DFT results

1. amorphous oxide of Ga and Zn in the atomic ratio 1:5, Zn atom (bonded to 4 O; 3.84 Å from the defect) at an O vacancy holding one H (charge -1; as H on metal; the missing O was bonded to 2 Ga and 1 Zn; nearest metals Ga at 1.6 Å, Zn at 2.0 Å, Ga at 2.9 Å, Zn at 3.0 Å and Zn at 3.3 Å): LAK on r2SCAN geometries (remark: such values missed their lab check; a learned potential made the glass; metals trap two of the electrons, and in HSE06 such forms are almost never as stable as charge +1) nuclear quadrupole coupling constant C_Q of ⁶⁷Zn 27.4 MHz
2. amorphous oxide of In and Zn in the atomic ratio 1:5, Zn atom (bonded to 5 O; to 4 O without the defect; 2.76 Å from the defect) at interstitial H (charge -1; as a hydroxyl; nearest metals Zn at 2.0 Å, Zn at 2.3 Å, Zn at 2.5 Å, Zn at 2.5 Å and Zn at 2.8 Å): DFT-r2SCAN (remark: such values missed their lab check; a learned potential made the glass; it may ionize in a larger cell; metals trap two of the electrons, and in HSE06 such forms are almost never as stable as charge +1) nuclear quadrupole coupling constant C_Q of ⁶⁷Zn 17.0 MHz, electric field gradient asymmetry parameter 0.81